crystal, symmetry, system, functional, remark, result
Ni31Si12, P321, interstitial B, r2SCAN meta-GGA, with the framework broken, binding energy (BE) of one additional B atom -0.45 eV
Y5CS4, I4/m, -, r2SCAN+rVV10, -, theoretical bandgap 0.00 eV